DFT results

compound & space group & case & functional & remark & result \\
\hline
Ta6CN5 & P2/m & - & GGA-PBEsol & - & V/N 10.6 Å³ per atom \\
ordered W0.5Mo0.5O3 & Pm & - & rVV10 & - & ΔH_f -2.18 eV atom⁻¹ \\
NiIn2 & P-3m1 & - & r²SCAN+rVV10 & doubtful: it includes the strain energy of another functional's geometry & ΔH_f 0.06 eV atom⁻¹ \\
MgZn2O3 & Imm2 & -1% uniaxial deformation along [010] & vdW-DF & - & directionally averaged hole effective mass (harmonic mean) 0.755 m₀ \\